tetragonal Sc8MgS4 (I4/m) was studied in r²SCAN, where its elastic constant (C16) equals 14.1 GPa.